* bare Mo(110) versus amorphous Si3N4 with 4.3 NH2 and 4.3 NH per nm², initial uptake of bis(ethylbenzene)molybdenum after the inhibitor aniline (100 Pa; a full layer wherever it stays), precursor at 10 Pa: transition-state theory on optB88-vdW//r2SCAN+rVV10 (no better than guessing on published processes) (remark: r2SCAN+rVV10 missed its lab check on sticking probabilities; first steps on ideal surfaces, not a film's selectivity; one patch of a glass that a learned potential made; the slab has a lower form; this approach missed its lab check on selectivity; uptake on Mo(110) is rough; uptake on Si3N4 is rough) log10 of the uptake rate on Mo(110) over that on Si3N4 (150 °C) -5.3, log10 of the uptake rate on Mo(110) over that on Si3N4 (250 °C) -4.2, log10 of the uptake rate on Mo(110) over that on Si3N4 (350 °C) -3.3